Simulation summary

According to r²SCAN+rVV10, the (001) surface of LaNiGe2 [Cmcm] (6.3 Å film) has a surface energy of 1.41 J/m².

According to r2SCAN, the (0 0 1) surface plane of orthorhombic PdCs$_{2}$H$_{2}$ [Pnnm] (10.8 Å thin film) has a surface energy of 0.19 J/m².

At the PBEsol level, the (1 0 0) surface plane of orthorhombic SnMgSr [Pnma] (12.1 Å thin film) shows a surface energy of 0.99 J/m².

According to PET-OMAD-S+D3(BJ) (machine-learned potential), the (010) surface of BeCuGaSe3 [Cm] (5.7 Å film) has a surface energy of 0.76 J/m².

According to MS-B86bl, the (0 1 0) surface plane of orthorhombic PtPd$_{2}$Ge$_{2}$ [Cmc2$_{1}$] (20.4 Å thin film) (remark: doubtful: it includes the strain energy of another functional's geometry) has a surface energy of 1.00 J/m².

According to r2SCAN, the (1 1 0) surface plane of cubic AlNiRhMn [F$\bar{4}$3m] (8.3 Å thin film) (remark: doubtful: it includes the strain energy of another functional's geometry) has a surface energy of 2.00 J/m².

At the MS1 level, the (11$\bar{2}$0) surface plane of trigonal Al$_{3}$GaAs$_{2}$Sb$_{2}$ [P3m1] (4.2 Å thin film) (remark: doubtful: it includes the strain energy of another functional's geometry) shows a surface energy of 0.50 J/m².

According to HSE06, the (10-10) surface of CrRh5 [P-62m] (16.0 Å film) (remark: doubtful: it includes the strain energy of another functional's geometry) has a surface energy of 2.75 J/m².

According to PBEsol, the (1 0 0) surface plane of tetragonal PdZr$_{2}$Ge$_{2}$ [P4/mbm] (13.2 Å thin film) has a surface energy of 1.99 J/m².

According to PBEsol, the (110) surface of CaZn3Ge2 [C2/m] (7.8 Å film) has a surface energy of 0.80 J/m².

At the PET-OMat-S (machine-learned potential) level, a (110) slab of WLuBa2O6 [Fm-3m] (8.8 Å film) shows a surface energy of 1.08 J/m².

According to SevenNet-0 (machine-learned potential), the (010) surface of La3Co2Ge4 [C2/m] (8.3 Å film) has a surface energy of 0.97 J/m².

According to r²SCAN+SOC, the (001) surface of TiGe [Cmcm] (5.5 Å film) (remark: doubtful: it includes the strain energy of another functional's geometry) has a surface energy of 1.52 J/m².

At the HSE06 level, the (1 0 0) surface plane of orthorhombic Fe$_{2}$SrNAs [Cmcm] (7.7 Å thin film) (remark: doubtful: it includes the strain energy of another functional's geometry) shows a surface energy of -0.50 J/m².

At the PET-MAD-S 1.6+D3(BJ) (machine-learned potential) level, the (1 0 0) surface plane of tetragonal InNa$_{4}$Br$_{5}$ [I4/m] (4.8 Å thin film) shows a surface energy of 0.30 J/m².

At the PET-OMat-S (machine-learned potential) level, the (0 0 1) surface plane of orthorhombic Al$_{2}$CuAu$_{6}$ [Fmmm] (6.2 Å thin film) shows a surface energy of 0.88 J/m².